{"compound": "RuAl(110) (clean surface)", "system": "intact adsorbed SiCl4, adsorbate coverage of 1.00 per nm²", "method": "r2SCAN on r2SCAN+rVV10 geometries", "remark": "at best metastable, as a reacted form is lower", "Φ_(surface+adsorbate) [eV]": 4.08}
{"compound": "Ru(0001) with one hcp-bound O atom per four top-layer Ru atoms (2×2 periodicity)", "system": "reacted Si2H6 (split into 2 × SiH2 (on O and Ru) and 2 × H (on Ru)), adsorbate coverage of 0.99 per nm²", "method": "r2SCAN on r2SCAN+rVV10 geometries", "remark": "other products may be lower", "Φ_(surface+adsorbate) [eV]": 4.87}
{"compound": "adsorbate-free Cu (111) facet", "system": "intact adsorbed PhSH, adsorbate coverage of 1.14 per nm²", "method": "r2SCAN on r2SCAN+rVV10 geometries", "Φ_(surface+adsorbate) [eV]": 3.83}